First-principles data

hybrid DFT (HSE06) run on Ag3InSb2 [I4/mmm] (remark: without LO-TO splitting) finished: top zone-centre optical mode = 173 1/cm
DFT (r2SCAN) run on YSc3O6 [#148] finished: E_f = -3.76 eV per atom
DFT (PBEsol) run on SrScF5 [#2] (remark: without LO-TO splitting) finished: top zone-centre optical mode = 502 1/cm
HSE06+D3(BJ) run on ZrSnPtS6 [P3m1], +1.5% shear strain between [1-100] and [0001] finished: minimum optical phonon frequency ω_min at the Γ point (imaginary modes negative) = 28.65 1/cm
DFT (LDA) run on Fe2PtPd [#123] finished: average DOS within approximately ±0.2 eV of the Fermi level = 0.720 states/eV per atom, mean Fermi speed = 4.147 10⁵ m/s, spin polarisation of the electronic states near the Fermi level = -26.41 %, highest spin moment of any atom = 2.701 Bohr magnetons
PBEsol+D3 run on HgSiF6 [#148] finished: bulk modulus K = 61 GPa
DFT (LDA) run on ZnNbF6 [#149] finished: E_f = -2.98 eV per atom
PET-OMAD-S (machine-learned potential) run on Mg3NBi [#221] (remark: without LO-TO splitting) finished: top zone-centre optical mode = 416 1/cm